formula, symmetry, case, experimental value, functional, work function [eV]
Fe2Pd3Ni, -, "(100) film, about 12 Å thick ({112} on the underlying tetragonal axes), with Ru for the outermost Fe", -, DFT-HSE06, 4.23
CoPtSe4, -, "neutral Co vacancy in a sheet, 36-atom cell", -, DFT-r2SCAN, 5.61
Nb8Rh(110), I4/mmm, 20.5 Å thin film, -, DFT (LDA), 4.36
ZrIr2(001), I4_1/amd, 18.5 Å thin film, -, DFT-r2SCAN, 4.66
SrMgZn(101), P4/nmm, 7.9 Å thin film, -, PBEsol+D3(BJ), 3.38
Zr2Pt2GaBi(110), I-42d, 4.5 Å thin film, -, DFT (LDA), 4.12
SrPdCuGe2(100), I-4m2, 6.5 Å thin film, -, r2SCAN+SOC, 3.71
La5IrGa2, Pbam, "(010) surface, 18.1 Å film", -, SOGGA, 2.70
ScW(101), P4/nmm, 11.8 Å thin film, -, DFT-HSE06, 3.82
AgAl(0001), P6_3/m, 9.4 Å thin film, -, SCAN+rVV10, 4.39
ytterbium trifluoride (YbF3), -, "(010) thin film, t ≈ 10 Å, outermost F atoms replaced with H", -, DFT-PBEsol, 6.42
MgY2S3(110), I4/mmm, 10.7 Å thin film, -, DFT (LDA), 2.81
TiCu8(110), I4/mmm, 10.9 Å thin film, -, DFT (LDA), 4.80
ScFeIrRh(110), F-43m, 6.5 Å thin film, -, BLYP, 3.53
HfPo(11-20), P6_3/mmc, 9.3 Å thin film, -, DFT-HSE06, 3.61
tantalum monoarsenide (TaAs), P6_3/mmc, "(11-20) surface plane, 10.0 Å thin film", -, DFT-PBEsol, 4.39
NbPt3, -, "(100) thin film, t ≈ 9 Å, outermost Pt atoms replaced with Ni", -, WC, 4.09
Zr3IrNi2Zn3, P-62m, "(10-10) surface, 6.1 Å film", -, DFT (LDA), 3.48
SrNiGa3, I4mm, "(100) surface, 4.3 Å film", -, HSE12s, 3.37
Zr4Ag(101), I4/m, 10.7 Å thin film, -, BEEF-vdW, 3.56
NiCuIn4(101), P4/mmm, 14.3 Å thin film, -, OFR2, 4.05
Ca2MgPt2(100), Immm, 8.6 Å thin film, -, HSEsol, 3.19
Na2Cu2CrTe4(010), C2/m, 5.9 Å thin film, -, DFT-r2SCAN, 4.33
Ba4TeI4(001), C2/m, 10.3 Å thin film, -, BLYP, 1.70
Ba2N, R-3m, "(11-20) surface, 7.9 Å film", -, DFT-r2SCAN, 1.88
molybdenum hemicarbide (Mo2C), P-31m, "(10-10) surface plane, 18.0 Å thin film", Mo2C (phase not stated): work function = 4.74 eV, DFT-HSE06, 4.48
HfCo4As2(100), P4_2/mnm, 7.0 Å thin film, -, DFT-PBEsol, 4.82
ordered CoGa0.8Al0.2(101), P4/mmm, 11.1 Å thin film, -, DFT-PBEsol, 4.21
LaPdIn(10-10), P-62m, 13.1 Å thin film, -, DFT-PBEsol, 2.87
Mo3GeSi5(010), Imm2, 9.6 Å thin film, -, v2-sregTM, 4.77
silver antimony ditelluride (AgSbTe2), C2/m, "(010) surface plane, 6.5 Å thin film", -, DFT-r2SCAN, 4.71
Rh2Au3Zn4(10-10), P-3m1, 11.1 Å thin film, -, r2SCAN+D3(BJ)+SOC, 4.70